Simulation summary

Tin substituting for antimony (Sn_Sb) in cesium lithium antimonide CsLi₂Sb (space group Pmmn) (1 in every 8 substituted) was studied in PBEsol (remark: doubtful), where its total spin moment ms of the cell equals 0.500 μ_B and its largest on-site spin moment equals 0.116 μ_B. Tungsten substituting for magnesium (W_Mg) in lithium niobate-type MgO₃Ti (1 in every 8 substituted) was studied in LDA, where its total spin moment ms of the cell equals 1.997 μ_B and its largest on-site spin moment equals 1.234 μ_B.